Simulation summary

## CaNiCN (P4/nmm), B substituting for N, 1 in 8
SCAN results
remark: doubtful: it includes the strain energy of another functional's geometry
substitutional energy: 3.42 eV

## In3Ga2AlAs6 (Pmm2), Ge on the Ga site, 1 of 4 replaced
HSE06 results
remark: doubtful
substitutional energy: 1.54 eV

## Pt3Al (I4/mcm), Ti substituting for Al, 1 in 8
TM results
remark: doubtful: it includes the strain energy of another functional's geometry
substitutional energy: -0.93 eV

## L12 AuCu3 (Pm-3m), Ta on the Cu site, 1 of 24 replaced
PBEsol results
substitutional energy: 0.86 eV